Computed values

Calculations on InGaAl2O6 [R3] (-1.5% uniaxial strain along [11-20]) with DFT (PBE) yield a mean transverse normal strain of 0.449 %.
Calculations on ordered Ta0.5Nb0.5N [P-6] with DFT (PBEsol) yield a density of states N(E) averaged over approximately E_F ± 0.4 eV of 0.126 states/eV per atom.